According to r2SCAN, a (010)-oriented surface of monoclinic MnCa₅P₄ in Cm (6.1 Å thick) (remark: not the ground state) has an average nearest-neighbor distance ⟨dNN⟩ of 2.633 Å, a slab thickness between the outermost nuclei of 4.514 Å and a shortest interatomic distance of 2.293 Å.
According to r2SCAN, the (010) surface of Zr2TiN2 in C2/m (6.9 Å film) has an average nearest-neighbor distance ⟨dNN⟩ of 2.116 Å, a slab thickness between the outermost nuclei of 4.846 Å and a shortest interatomic distance of 2.038 Å.
At the PBEsol level, the (11-20) surface of LiRuO3 in R3c (7.5 Å film) shows an average nearest-neighbor distance ⟨dNN⟩ of 1.849 Å, a slab thickness between the outermost nuclei of 7.657 Å and a shortest interatomic distance of 1.714 Å.
According to HSE06, a (001)-oriented surface of monoclinic ZnNaRbS₂ in C2/c (10.6 Å thick) has an average nearest-neighbor distance ⟨dNN⟩ of 2.581 Å, a slab thickness between the outermost nuclei of 9.123 Å and a shortest interatomic distance of 2.186 Å.